Ruddlesden–Popper Ba3Zr2O7 was studied in DFT (r2SCAN), where its conduction-band effective mass equals 0.54 m_e. KLaTi2O6 (#225) was studied in B3LYP, where its calculated direct band gap equals 3.623 eV. TiGe2O6 (#5) (-2% biaxial strain parallel to (010)) was studied in rigid-ion Morse (force field), where its ΔE vs. the undeformed cell equals 1.422 meV per atom and its mean in-plane stress σ∥ (positive = tensile) equals -0.677 GPa. Within DFT (LDA), Mg2Bi (#187) is found to have a lowest ω_opt(Γ) (< 0 if imaginary) of -45.70 cm^-1. ScCu2InO4 (#164) was studied in DFT-PBEsol, where its conduction-band effective mass equals 0.49 m_e. Within PBE+D3, AlBNAs (#187) is found to have a volume of 15.8 Å^3/atom. Within DFT-PBEsol, Al3GaO6 (#146) (under 12 GPa) is found to have an a of 4.763 Å, a unit-cell parameter c of 12.90 Å, a volumetric mass density of 4.849 g/cc, a mean NN distance of 1.844 Å, a shortest bond length from O to its first coordination sphere of 1.838 Å and a distance from oxygen to the furthest atom in its first coordination sphere of 2.065 Å. Within optB88-vdW, fcc Mo is found to have an electronic DOS g(EF) of 1.254 states/eV per atom, an average electron speed at the Fermi level of 5.437 10⁵ m/s and an energy relative to the body-centred cubic (bcc) structure of 412.1 meV per atom. Within hybrid DFT (HSE06), a sheet of TiSnS4 (on the lattice of ZrSnS4) is found to have a calculated electronic band gap of 1.09 eV. SeS2 (#5) (+1% biaxial strain parallel to (010)) was studied in DFT (LDA), where its ΔE vs. the undeformed cell equals 0.849 meV per atom and its mean in-plane stress σ∥ (positive = tensile) equals 0.801 GPa. Within hybrid DFT (HSE06), MnSe (#166) (+2% biaxial strain parallel to (0001)) is found to have a net magnetic moment μ of 0.00 μB/atom. A free-standing 2D crystal of SnSe (under an in-plane biaxial strain of +2.25%) was studied in MACE-MPA-0 (machine-learned potential) (remark: without LO-TO splitting), where its highest phonon wavenumber at q = 0 (without LO–TO splitting) equals 191 cm^-1.